Computed values

According to DFT (PBE), Fe2Co2PtNi (P4/mmm) has a lattice constant a of 2.883 Å, a lattice constant c of 8.801 Å, a density of 10.98 g/cm³, a mean distance to the nearest neighbour of 2.457 Å and a shortest distance between two atoms of 2.397 Å.
At the r²SCAN0 level, orthorhombic Al₂Ga₂PSb₃ (Amm2) (remark: doubtful: it includes the strain energy of another functional's geometry) shows an energy of mixing from Ga4PSb3 and Al4PSb3 in the Amm2 structure of -0.308 meV/atom.
According to r2SCAN meta-GGA, the (010) surface of MnP-type palladium monogermanide (Pnma) (film 3.6 angstroms in thickness) has a density of states within about 0.4 eV of the Fermi level of 0.512 states/eV per atom.
At the r2SCAN meta-GGA level, Cr substituting for Nb in SnNbS4 (P3m1) (1 in 4) (remark: doubtful: it includes the strain energy of another functional's geometry) shows a substitution energy of 0.8 eV.